{"compound": "ScInGa₂N₄", "space_group": "C2/m, no. 12", "system": "neutral vacancy on the Ga sublattice (V_Ga), 32-atom supercell", "method": "AM05", "remark": "doubtful: the moment doesn't fit the electron count, so bands are partly filled on this k-mesh", "total spin moment m_s of the cell [μ_B]": 1.516, "largest atomic spin magnetic moment [μ_B]": 0.156}